{"compound": "SnCd2Se3S", "space_group": "Cm, monoclinic", "method": "hybrid DFT (HSE06)", "formation energy [eV per atom]": -0.59}
{"compound": "AlCd2AgS4", "space_group": "I-42m, tetragonal", "method": "hybrid DFT (HSE06)", "formation energy [eV per atom]": -0.82}
{"compound": "AlIn3N3Sb", "space_group": "P3m1, trigonal", "method": "rev-vdW-DF2", "formation energy [eV per atom]": -0.24}
{"compound": "Al2In3Sb2As3", "space_group": "Imm2, orthorhombic", "system": "under biaxial strain of +3% in the (010) plane, other dimensions fixed", "method": "hybrid DFT (HSE06)", "calculated smallest direct gap [eV]": 0.372}